TiPtSe3Te (Cm)
functional: PBE+D3(BJ)
electronic DOS in a window of about ±0.2 eV centered on the Fermi energy: 0.276 states/eV per atom

ordered Ba0.8Sr0.2, film, in (100) orientation,, about 11 Å thick ({210} on the underlying cubic axes)
functional: DFT (PBEsol)
electronic DOS in a window of about ±0.2 eV centered on the Fermi energy: 1.363 states/eV per atom